| crystal | symmetry | system | theory | remark | result |
|---|---|---|---|---|---|
| Mg2CdZn3Se6 | P3m1 | - | HLE17 | - | harmonic mean of the directional hole effective masses 0.642 m_e |
| TaNbCo2SiGe | I-4 | - | HLE17 | doubtful | harmonic mean of the directional hole effective masses 0.534 m_e |
| LaSO3Cl | #11 | - | r2SCAN+D3(BJ)-ATM | doubtful | harmonic mean of the directional hole effective masses 6.810 m_e |
| Cd2Mg5S7 | #160 | - | DFT-r2SCAN | - | harmonic mean of the directional hole effective masses 0.684 m_e; Voigt–Reuss–Hill shear modulus 19.76 GPa; isotropic Young's modulus in the Voigt–Reuss–Hill (VRH) scheme 53.39 GPa; c11 92.81 GPa; c12 46.22 GPa |
| ordered In0.5Ga0.5S | #160 | - | HLE17 | - | harmonic mean of the directional hole effective masses 0.511 m_e |
| CaBiSe3 | #12 | - | DFT (LDA) | doubtful | harmonic mean of the directional hole effective masses 0.514 m_e |
| RbHgAuS2 | #67 | - | DFT-r2SCAN | - | harmonic mean of the directional hole effective masses 0.757 m_e |
| YIn2GaN4 | #156 | - | rev-vdW-DF2 | - | harmonic mean of the directional hole effective masses 0.530 m_e |
| ordered Sc2S0.5Se1.5Te | #160 | - | rVV10 | - | harmonic mean of the directional hole effective masses 0.413 m_e; Voigt–Reuss–Hill shear modulus 19.11 GPa; isotropic Young's modulus in the Voigt–Reuss–Hill (VRH) scheme 48.68 GPa; c11 90.66 GPa; c12 25.70 GPa |
| CsNa2InCl6 | #146 | - | DFT-PBEsol | doubtful | harmonic mean of the directional hole effective masses 3.205 m_e |
| Cs2Ag2ZrS4 | #21 | - | DFT (LDA) | - | harmonic mean of the directional hole effective masses 0.874 m_e |
| Lu2BiSbO6 | #146 | - | GAM | - | harmonic mean of the directional hole effective masses 2.566 m_e |
| Sc4Al3N7 | R3m | - | DFT-r2SCAN | - | harmonic mean of the directional hole effective masses 0.463 m_e |
| Li2SrS2 | P-3m1 | - | DFT-PBEsol | - | harmonic mean of the directional hole effective masses 0.630 m_e; Voigt–Reuss–Hill shear modulus 32.69 GPa; isotropic Young's modulus in the Voigt–Reuss–Hill (VRH) scheme 79.57 GPa; c11 85.24 GPa; c12 22.41 GPa |
| Cs3AuC4N4 | #161 | - | DFT-HSE06 | doubtful | harmonic mean of the directional hole effective masses 9.183 m_e |
| BaSr2Tl3S3Cl3 | Cm | - | optPBE-vdW | - | harmonic mean of the directional hole effective masses 1.047 m_e; excess enthalpy over a mechanical mixture of R3m SrTlSCl and R3m BaTlSCl -0.069 meV/atom |
| Rb5AuI4 | #139 | - | DFT (LDA) | - | harmonic mean of the directional hole effective masses 1.444 m_e; Voigt–Reuss–Hill shear modulus 6.17 GPa; isotropic Young's modulus in the Voigt–Reuss–Hill (VRH) scheme 16.49 GPa; c11 25.75 GPa; c12 22.01 GPa |
| Cs2NaAsBr5Cl | #107 | - | DFT-PBEsol | doubtful | harmonic mean of the directional hole effective masses 1.756 m_e |
| LiBeP | #129 | uniaxial [001] strain of +0.75% | PBEsol+D3(BJ) | - | harmonic mean of the directional hole effective masses 0.345 m_e; E(ε) − E(0) 0.216 meV/atom; σ (uniaxial, tension positive) 0.923 GPa |
| GaBAsSb | #9 | - | LAK | - | harmonic mean of the directional hole effective masses 0.159 m_e |
| CaAuO2 | #12 | - | DFT-PBEsol | - | harmonic mean of the directional hole effective masses 0.587 m_e; Voigt–Reuss–Hill shear modulus 39.67 GPa; isotropic Young's modulus in the Voigt–Reuss–Hill (VRH) scheme 105.6 GPa; isotropic Poisson ratio (VRH) 0.331; isotropic aggregate VP 4.407 km s⁻¹ |
| Ga2Al3P3Bi2 | #44 | - | DFT-r2SCAN | - | harmonic mean of the directional hole effective masses 0.275 m_e |
| Cd3HgZn2Se6 | #1 | - | vdW-DF-C09 | - | harmonic mean of the directional hole effective masses 0.135 m_e |
| NaInSTe | #9 | - | WC | doubtful | harmonic mean of the directional hole effective masses 0.502 m_e |
| RbCN | #59 | - | DFT-PBEsol | - | harmonic mean of the directional hole effective masses 3.282 m_e; Voigt–Reuss–Hill shear modulus 4.34 GPa; isotropic Young's modulus in the Voigt–Reuss–Hill (VRH) scheme 11.88 GPa; isotropic Poisson ratio (VRH) 0.369; isotropic aggregate VP 2.943 km s⁻¹ |
| Lu3Si2N3O4 | #119 | - | DFT-r2SCAN | - | harmonic mean of the directional hole effective masses 1.055 m_e |
| K2Te5 | #12 | - | DFT-r2SCAN | - | harmonic mean of the directional hole effective masses 0.342 m_e; Voigt–Reuss–Hill shear modulus 7.49 GPa; isotropic Young's modulus in the Voigt–Reuss–Hill (VRH) scheme 19.57 GPa; isotropic Poisson ratio (VRH) 0.306; isotropic aggregate VP 2.446 km s⁻¹ |
| Be3Mg3S5Te | #156 | - | DFT-PBEsol | - | harmonic mean of the directional hole effective masses 0.383 m_e; Voigt–Reuss–Hill shear modulus 25.58 GPa; isotropic Young's modulus in the Voigt–Reuss–Hill (VRH) scheme 67.95 GPa; c11 103.1 GPa; c12 46.48 GPa |
| PbAl4Sb4S | #160 | - | WC | - | harmonic mean of the directional hole effective masses 0.239 m_e |
| SrMg5Bi4 | P-3m1 | - | r2SCAN+rVV10 | - | harmonic mean of the directional hole effective masses 0.106 m_e |
| MgIn2GeO6 | #146 | - | TASK | - | harmonic mean of the directional hole effective masses 2.142 m_e |
| Po3SeS5 | #1 | - | r2SCAN+D3(BJ) | - | harmonic mean of the directional hole effective masses 0.295 m_e; highest zone-center phonon frequency of the computed cell 435.4 cm-1; excess enthalpy over a mechanical mixture of C2/m PoSe2 and C2/m PoS2 4.009 meV/atom |